formula, case, method, remark, "σ_ion (total, electron impact, 100 eV) [Å²]", "σ_ion (total, electron impact, 200 eV) [Å²]", "σ_ion (total, electron impact, 500 eV) [Å²]", "σ_ion (total, electron impact, 1000 eV) [Å²]"
gaseous TaCl4(OSiH3), name: tetrachloro(siloxo)tantalum, binary-encounter-Bethe (BEB) theory on Hartree-Fock orbitals with an ωB97M-V threshold, not checked against measurements; Hartree-Fock's electronic state may differ from DFT's, 19.7, 15.5, 9.05, 5.47